Computed values

| Compound | Space group | Case | Functional | Remark | Result |
|---|---|---|---|---|---|
| tetragonal ZnCu2Sr2O2S2 | I4/mmm, no. 139 | neutral Cu vacancy, Cu-rich | r2SCAN meta-GGA | - | defect formation enthalpy ΔHf -0.20 eV |
| SrCa15 | P4/mmm | (100) surface, ending in 8 Ca over SrCa7 | r2SCAN meta-GGA | - | vacuum work function 2.77 eV |
| monoclinic RhCuF5 | C2/c, no. 15 | - | HSE06 hybrid DFT | - | computed band gap of the monolayer 3.49 eV |
| olivine MnPO4 (1 1 0) surface | - | outermost layer O, subsurface O and P | r²SCAN+U | - | local magnetic moment of the topmost Mn atoms 3.23 μ_B |
| tetragonal ZnAg2SiO4 (1 0 0) surface | I-4, no. 82 | outermost layer O, subsurface O and Ag2ZnSi | r2SCAN meta-GGA | - | γ_surf 0.91 J m⁻² |
| 4H-SiC | - | Si vacancy complexed with substitutional Ti on the Si site | HSE06 hybrid DFT | Ti_Si–v_Si can rearrange into a lower defect; v_Si can rearrange into a lower defect | Eb for (Ti_Si–V_Si)^{2-} formed from Ti_Si^{0} + V_Si^{2-} (positive if bound) 0.46 eV; Eb for (Ti_Si–V_Si)^{3-} formed from Ti_Si^{0} + V_Si^{3-} (positive if bound) 0.54 eV |
| monoclinic LiHSO4 (1 0 0) surface | P21/c, no. 14 | outermost layer H, subsurface O and S | r²SCAN+rVV10 | - | γ_surf 0.30 J m⁻² |
| beta-Si3N4 | - | substitutional O on the N site complexed with substitutional Ge on the Si site | PBE0 | the host may rearrange around Ge_Si–O_N(-3); some electrons of Ge_Si–O_N(-3) may be the host's own | (3-/-) charge transition level above the VBM 6.03 eV |
| monoclinic SrPO3F (1 0 2) surface | P21/c, no. 14 | outermost layer F (out of SrPO2F), subsurface SrPO2 (out of SrPO2F) and O | r2SCAN meta-GGA | - | γ_surf 0.45 J m⁻² |
| triclinic C10H20CaN2O8S2 (1 1 2) surface | P-1, no. 2 | outermost layer O, subsurface H | r²SCAN+rVV10 | - | γ_surf 0.23 J m⁻² |
| monoclinic TaMn2S6 (2 0 -3) surface | C2/m, no. 12 | outermost layer S (out of TaS2), subsurface S (out of MnS2), MnS (out of MnS2), TaS (out of TaS2) and S | r²SCAN+rVV10 | - | γ_surf 0.31 J m⁻² |
| MnRe2O8 | C2/m | - | r²SCAN+U+rVV10 | - | area-normalized exfoliation energy 26.7 meV/Å^2; energy cost per atom of exfoliating a layer 72 meV per atom; monolayer ionization energy 7.63 eV |
| orthorhombic CoMgBO4 | Pnma, no. 62 | substitutional Pr on the Mg site | r²SCAN with HSE06 band edges | - | non-4f unpaired-electron count for net charge +1 0.00; non-4f unpaired-electron count for net charge 0 1 |
| monoclinic Ca5As4P4 (1 3 1) surface | C2/m, no. 12 | outermost layer P, subsurface As | r2SCAN meta-GGA | - | γ_surf 0.58 J m⁻² |
| K2RuCl6 | C2/m | (11-1) surface, ending in KCl2 over Cl | r²SCAN+rVV10 | - | γ_surf 0.18 J m⁻² |
| CuInSnSe4 | I-4 | (001) surface, ending in Sn over 2 Se, from the bulk band edges | HSE06 hybrid DFT | - | ionization potential 5.03 eV |